{"formula": "hydroxylated m-HfO2(-111) slab with 2.3 singly coordinated and 2.3 bridge-bonded OH groups per nm² of surface", "case": "surface Hf atom (bonded to 6 O, and to O of the adsorbate; 1.8 Å below the adsorbate-free surface's top heavy atom) beside intact adsorbed BuPO3H2, coverage = 0.76/nm2", "xc": "PBEsol ΔSCF on r2SCAN+rVV10 geometries", "remark": "its lab check passed, but had no case like this; at best metastable, as a reacted form is lower; less sure for a transition metal in a compound", "Hf 4f7/2 core-level shift with respect to the substrate line [eV]": 0.10}